DFT results

With PBE, we obtain for the (10-10) surface of Cr2C in P-3m1 (12.1 Å film) (remark: doubtful) a density of states within about 0.2 eV of the Fermi energy of 0.933 states/eV per atom.